PbVCSn in P3m1 by PET-OMat-S (machine-learned potential) → VRH shear modulus G 28.22 GPa, VRH Young's modulus 73.73 GPa, elastic modulus C11 105.0 GPa, elastic modulus C12 42.13 GPa, elastic modulus C13 38.60 GPa, elastic modulus C33 122.7 GPa
karrooite (MgTi2O5) in Cmcm, -2% biaxial strain in the (100) plane by optB88-vdW (remark: doubtful) → harmonic mean of the directional hole effective masses 1.011 m_0
NiCu2O4 in I41/a by r²SCAN → volume per atom 9.5 Å³ per atom
Si6CSn5 in Cm by PET-OMat-S (machine-learned potential) → wavenumber of the lowest-lying optical phonon at the Brillouin zone centre (negative if imaginary) 29.46 1/cm
GeSe, sheet by PET-OMAD-S (machine-learned potential) → average in-plane Young's modulus of the sheet 38.19 N/m
B6N5P in P-6m2 by LDA → harmonic mean of the directional hole effective masses 0.117 m_0
Ca2WN2 in C2/m, -1.5% biaxial strain parallel to (100) by GGA-PBE → longest Ca–neighbour distance in the first coordination sphere 2.649 angstrom, strain along the (100) plane normal 0.553 %
ordered Sn0.75Si0.25O2 in Cmmm by rigid-ion Morse (force field) → volume per atom 11.0 Å³ per atom
Pb2YInSe5 in Cmc21 by r²SCAN → harmonic mean of the directional hole effective masses 1.000 m_0
L12-ordered AuNi3 by EAM (force field) → longitudinal sound velocity v_l (polycrystalline) 4.116 km/s, transverse elastic wave velocity in the polycrystal 1.992 km/s, Θ_D (elastic) 288.2 K
Li2CdNb2O7 in I4/mmm by MACE-MPA-0 (machine-learned potential) → enthalpy of formation -2.30 eV atom⁻¹
Hf2TiS6 in C2/m, +1% biaxial strain parallel to (001) by r2SCAN+D3(BJ) → harmonic mean of the directional hole effective masses 0.713 m_0, total energy per atom referenced to zero strain 2.149 meV/atom, mean in-plane normal stress in the tension-positive convention 1.753 GPa